Simulation summary

amorphous InGaZnO4 with a low mass density of 5.24 g cm⁻³, O atom (bonded to 2 In and 1 Ga at 1.84 to 2.19 Å), pristine structure from quench run 8; r2SCAN with semicore states (remark: such values missed their lab check; a learned potential made the glass); C_Q(¹⁷O) 4.49 MHz